At the HSE06 level, a Fe_In center (site 1 of 2) in InBP2 (P3m1) (1 in 8) shows a substitution energy of -0.48 eV.
At the PET-OMAD-S (machine-learned potential) level, a Ga_Ge center (8-fold site) in Sr5Ge3 (I4/mcm) (1 in 12) shows a substitution energy of 0.81 eV.
According to SevenNet-0 (machine-learned potential), a Ni_Cu center (14-fold site) in Cu17In2 (R-3m) (1 in 34) has a substitution energy of 0.02 eV.
According to r2SCAN, a Zn_Cu center in ZrCuSiP (P4/nmm) (1 in 8) (remark: doubtful) has a substitution energy of 0.64 eV.
At the LDA level, a P_As center (site 3 of 7) in In6GaAs7 (Cm) (1 in 21) (remark: doubtful: it includes the strain energy of another functional's geometry) shows a substitution energy of -0.03 eV.
At the r2SCAN level, an In_Si center in YCuSi (P4/nmm) (1 in 8) shows a substitution energy of 0.96 eV.
At the PBEsol level, an Ag_Pd center (site 1 of 7) in Pd14ZnAs (Amm2) (1 in 28) shows a substitution energy of -0.15 eV.
According to r²SCAN-L, a Pt_Cr center in CrGa2AlO6 (R3) (1 in 4) (remark: doubtful: it includes the strain energy of another functional's geometry) has a substitution energy of 6.15 eV.
According to r2SCAN, a Zn_Mn center (next to 6 Al and 6 Mn) in rhombohedral Mn5Al8 (1 in 10) has a substitution energy of 0.40 eV.
At the SevenNet-0 (machine-learned potential) level, an O_S center (site 2 of 2) in BaHf4S8 (R-3m) (1 in 16) shows a substitution energy of -2.47 eV.
According to HSE06, Bi substituting for Sb in Ba2Sr2Sb2O (I4/mmm) (1 in 10) has a substitution energy of 0.33 eV.
According to PET-OMat-S (machine-learned potential), a Co_Cu center in Sr3Ni4Cu4 (I-42m) (1 in 12) has a substitution energy of 0.79 eV.
According to r2SCAN, S substituting for As in In3P2As (Pmm2) (1 in 4) (remark: doubtful) has a substitution energy of 0.17 eV.
At the r2SCAN level, an O_F center (site 2 of 3) in FrY2F7 (Cmmm) (1 in 21) shows a substitution energy of 4.10 eV.
At the r2SCAN level, a Cd_Sb center in Hf2Sb (I4/mmm) (1 in 16) shows a substitution energy of 1.49 eV.
According to HSE06, Pb substituting for Si (4-fold site) in La2Au4GaSi3 (P-4m2) (1 in 12) has a substitution energy of 0.48 eV.
According to PBEsol, In substituting for Al in LaAlGe (P63/mmc) (1 in 12) has a substitution energy of 0.40 eV.
According to SevenNet-0 (machine-learned potential), a Si_In center (8-fold site) in Sr3Mg2In9 (C2/m) (1 in 18) has a substitution energy of 0.65 eV.
According to r2SCAN, a P_C center in beta-cadmium oxalate (1 in 8) (remark: doubtful: two programs disagree under PBEsol) has a substitution energy of -0.25 eV.
At the r2SCAN level, a Ge_As center in BaTiAs2O8 (C2/m) (1 in 8) (remark: doubtful: two programs disagree under PBEsol) shows a substitution energy of 1.24 eV.
According to MACE-MPA-0 (machine-learned potential), an Ir_Cu center in Mg2NiCu (Fm-3m) (1 in 8) has a substitution energy of -0.65 eV.
According to HSE06, a Ca_Ba center (14-fold site) in Ba5Ag3 (P6_3/mcm) (1 in 20) (remark: doubtful: it includes the strain energy of another functional's geometry) has a substitution energy of -0.09 eV.
According to HSE06, a Te_Se center in ordered ScSe0.2S0.8 (R-3m) (1 in 4) (remark: doubtful: it includes the strain energy of another functional's geometry) has a substitution energy of 1.18 eV.
At the r2SCAN level, a Pb_Sn center (site 1 of 3) in ordered Sn0.3Ge0.6Si0.1 (Cm) (1 in 9) shows a substitution energy of 0.52 eV.
According to r²SCAN+D3(BJ)-ATM+SOC, a Ga_Al center in HfRhPtAl (I-4m2) (1 in 8) has a substitution energy of 0.41 eV.
According to mBEEF, a Ga_Ag center in delafossite silver indium oxide (R-3m) (1 in 7) (remark: doubtful: it includes the strain energy of another functional's geometry) has a substitution energy of -0.34 eV.
At the r²SCAN+rVV10 level, a Pb_Sn center (site 1 of 2) in MoPd12Sn3 (P4/mmm) (1 in 6) shows a substitution energy of 0.82 eV.
According to PBEsol, Se substituting for Sb in In2Al2As3Sb (P3m1) (1 in 4) (remark: doubtful) has a substitution energy of -0.43 eV.
At the PBEsol level, an Ag_Pd center (site 2 of 3) in Mg2Pd3Sn2 (R3m) (1 in 12) shows a substitution energy of 1.29 eV.
At the HSE06 level, an In_Ti center in L12 TiPt3 (Pm-3m) (1 in 8) (remark: doubtful) shows a substitution energy of 1.21 eV.
At the PET-MAD-S 1.6 (machine-learned potential) level, a S_N center (next to 3 Ta and 3 Ti) in Ti2TaW2N5 (P3m1) (1 in 20) shows a substitution energy of 2.45 eV.
According to SevenNet-0 (machine-learned potential), a P_N center in Ti5C4N (R-3m) (1 in 4) has a substitution energy of 2.46 eV.